Simulation summary

Q: What does r2SCAN give for the Sr-La-Ru compound SrLa$_2$Ru (R3m)?
A: The imaginary part of the interband dielectric function at 0.5 eV is 45, the imaginary part of the interband dielectric function at 0.75 eV is 36, the imaginary part of the interband dielectric function at 1 eV is 24, the imaginary part of the interband dielectric function at 1.25 eV is 23, the imaginary part of the interband dielectric function at 1.5 eV is 19 and the imaginary part of the interband dielectric function at 2 eV is 18.

Task: estimate the r2SCAN result for the Pd-Zn compound Pd$_4$Zn (Fdd2).
Answer: imaginary part of the interband dielectric function at 3 eV 12 and imaginary part of the interband dielectric function at 5 eV 5.6

Task: estimate the r2SCAN result for Sr$_2$AgAl$_4$Si$_3$ (strontium silver aluminum silicide) (P$\bar{4}$m2).
Answer: imaginary part of the interband dielectric function at 0.5 eV 64, imaginary part of the interband dielectric function at 0.75 eV 30, imaginary part of the interband dielectric function at 1 eV 19, imaginary part of the interband dielectric function at 1.25 eV 18, imaginary part of the interband dielectric function at 1.5 eV 24 and imaginary part of the interband dielectric function at 2 eV 19

Task: estimate the r2SCAN result for the Hf-Mo-Al compound Hf$_3$MoAl$_8$ (R3m).
Answer: imaginary part of the interband dielectric function at 3 eV 19 and imaginary part of the interband dielectric function at 5 eV 12